DFT results

At the r²SCAN+rVV10 level, Sb_6 adsorbed on pristine rutile TiO2(110) (lowest-energy flat-lying configuration) (remark: depends on the slab's thickness) shows a closest Sb···Sb contact within the cluster of 2.72 angstrom, a shortest adsorbate–O(surface) distance of 2.07 angstrom, a Σq_Bader over the cluster atoms of 1.03 e, a sum of the Hirshfeld spin moments of the cluster atoms of 0.0 μB and an energy to detach the cluster from the support with its shape held frozen (positive if bound) of 3.44 eV.

According to r²SCAN+rVV10, a 3-atom Sb cluster on bare wurtzite ZnO(10-10) (lowest heaped or upright form) has a closest Sb···Sb contact within the cluster of 2.70 angstrom, a shortest adsorbate–O(surface) distance of 2.04 angstrom, a Σq_Bader over the cluster atoms of 0.47 e, a sum of the Hirshfeld spin moments of the cluster atoms of 0.8 μB and an energy to detach the cluster from the support with its shape held frozen (positive if bound) of 3.10 eV.

According to r²SCAN+rVV10, a 3-atom Sb cluster on α-cristobalite SiO2(101) with 2.4 OSiMe3 and 2.4 OH per nm² (lowest heaped or upright form) (remark: may include a change of the surface itself; an atom lies within the surface) has a closest Sb···Sb contact within the cluster of 2.71 angstrom, a shortest adsorbate–H(surface) distance of 3.00 angstrom, a Σq_Bader over the cluster atoms of 0.10 e, a sum of the Hirshfeld spin moments of the cluster atoms of 0.9 μB and an energy to detach the cluster from the support with its shape held frozen (positive if bound) of 0.48 eV.

According to GGA-PBEsol, an adsorbed antimony cluster of 3 atoms on clean RuAl(110) (energetically best mounded or standing shape) has a closest Sb···Sb contact within the cluster of 2.75 angstrom, a shortest adsorbate–Ru(surface) distance of 2.53 angstrom, a Σq_Bader over the cluster atoms of 0.14 e, a sum of the Hirshfeld spin moments of the cluster atoms of 0.0 μB and an energy to detach the cluster from the support with its shape held frozen (positive if bound) of 5.51 eV.